Calculated properties

## atomic fluorine adsorbed on iridium (211) with boron preadsorbed at 16.4 atoms/nm², lateral cell area: 1.09 nm²
rev-vdW-DF2 results
d_min(F–B), adsorbate F to surface B: 1.35 Å